formula  system  functional  remark  ⁶⁷Zn quadrupole coupling constant (C_Q) [MHz]
amorphous InGaZnO_x (In/Ga/Zn molar ratio 2/1/2)  Zn atom (bonded to 4 O; 3.23 Å from the defect) at an O vacancy (charge +2; the missing O was bonded to 2 In and 1 Zn; nearest metals In at 2.3 Å, Zn at 2.6 Å, Zn at 2.8 Å, In at 2.9 Å and Zn at 3.2 Å)  LAK on r2SCAN geometries  such values missed their lab check; a learned potential made the glass  -19.8
amorphous In-Zn-O with In:Zn = 1:2  Zn atom (bonded to 4 O; 3.30 Å from the defect) at an O vacancy holding two H (charge +2; as one H on metal and a hydroxyl; the missing O was bonded to 1 In and 3 Zn; nearest metals Zn at 1.7 Å, In at 1.9 Å, Zn at 2.2 Å, Zn at 2.7 Å and In at 3.3 Å)  HSE06 on r2SCAN geometries  such values missed their lab check; a learned potential made the glass  25.9